1. SmSF (P4/nmm): r²SCAN+rVV10 (remark: 4f moments left out) net magnetic moment μ 0.00 μ_B/atom
2. In3Se4(211) surface (I-42m): r²SCAN+rVV10 surface formation energy 0.26 J/m^2
3. HfAg4Te4 (I-42m): r²SCAN+rVV10 calculated band-gap energy 1.85 eV
4. ZnCu2SiSe3S (Cm): AMSET without the carriers' screening of phonons (r²SCAN's bands fitted to HSE06's, with spin-orbit coupling) hole mobility at 900 K (AMSET) 13 cm² V⁻¹ s⁻¹, maximum p-type power factor at 900 K from AMSET 27.1 μW/(cm K²), AMSET thermopower at 900 K for 10¹⁹ cm⁻³ hole doping 505 uV/K, peak p-type ZT at 900 K with an assumed lattice thermal conductivity 1.07, μ_h (AMSET, 900 K, second-best axis) 10 cm² V⁻¹ s⁻¹, Fröhlich scattering rate for holes in the pristine material at 900 K 149.6 per ps
5. epsilon-Ti2N (P42/mnm), (210) surface: DFT-r2SCAN surface formation energy 2.41 J/m^2
6. Ti3Mg2O8 (P63mc): HSE06, on the structure from r²SCAN, of the electrons alone, at long wavelengths HSE06 birefringence 0.386, refractive index from the HSE06 hybrid functional 2.048
7. calcite-type GaBO3: DFT-HSE06 300 K lattice thermal conductivity (LTC) along a from the Peierls–Boltzmann equation using HSE06 15.52 W/mK, κ_L along b at 300 K (BTE, HSE06) 15.52 W/mK, lattice thermal cond. κ_latt ∥ c (T = 300 K, HSE06, Boltzmann eq.) 15.89 W/mK, Λ_50 at 300 K (phonon BTE, HSE06) 35.4 nm, average isotopically pure lattice thermal conductivity at 300 K (BTE, HSE06) 15.94 W/mK, four-phonon scattering fraction for heat-carrying phonons at 300 K (BTE, HSE06) 3.0 %
8. Al2Zn15Sc2 (R-3m): linear response in r²SCAN electron-phonon coupling constant λ 0.28
9. Ta7AlN8 (Fm-3m): r²SCAN, with independent particles thin-film extinction coefficient (k) at λ = 365 nm 2.46, film refractive index at 365 nm 0.96
10. clinoenstatite-type MgGeO3: DFT-r2SCAN density ρ 4.43 g/cm3, E_compound − E_competing phases -8 meV atom⁻¹, cohesive energy of the solid 5.17 eV atom⁻¹; vs observed: MgGeO3 (ilmenite, R-3): density = 4.97 g/cm³
11. Ni4YGe2 (P42/mnm): DFT-r2SCAN density ρ 7.99 g/cm3, E_compound − E_competing phases 28 meV atom⁻¹, cohesive energy of the solid 4.87 eV atom⁻¹, DOS at the Fermi level 0.82 per eV per atom
12. GaCdAsS (R3m): DFT-HSE06 calculated band-gap energy 1.35 eV
13. ZrSrP2 (R-3m): DFT-r2SCAN (remark: without scattering by electrons; metallic, and in good metals electrons carry most of the heat; the lattice part leaves out scattering by electrons, so may be too high) phononic thermal conductivity κ_ph parallel to the crystallographic a axis at 300 K from the BTE at the r2SCAN level 9.28 W/mK, b-axis κ_l at T = 300 K obtained by solving the BTE with the r²SCAN functional 9.28 W/mK, lattice thermal conductivity κ_L in the c direction at 300 K from the phonon BTE with the r2SCAN functional 9.08 W/mK, isotopically pure average lattice thermal conductivity at 300 K (r2SCAN, BTE) 9.43 W/mK, κ_L along the highest-κ direction at 300 K (r2SCAN, BTE) 9.28 W/mK
14. AlTi2N MAX phase: DFT-r2SCAN electrical resistivity of a square nanowire 8 nm wide at 300 K (r2SCAN, with any SOC correction) 29.0 μΩ-cm, r2SCAN Drude scattering time τ of electrons at 300 K, including any SOC correction 17.6 fs, phonon-limited electrical resistivity at 77 K from the Ziman formula 0.95 μΩ-cm, r²SCAN intraband plasma frequency with spin-orbit coupling correction, if any 3.94 eV, phonon-limited TCR at 300 K (r2SCAN, including any SOC correction) 0.456 % per K, ratio of worst-direction to best-direction resistivity in r2SCAN, after any SOC correction 1.51
15. Nb3YO9(210) surface (Pmc21): DFT-r2SCAN ionization potential (IP) 6.69 eV
16. CuBiP2Te6 (R-3), gap: HSE06, wavelength: 589, thickness: 500: an independent-particle absorption spectrum (r²SCAN+rVV10, shifted to HSE06's gap) calculated absorption onset relative to the band gap 0.28 eV, RI at 589 nm 5.10, Δn at 589 nm 1.267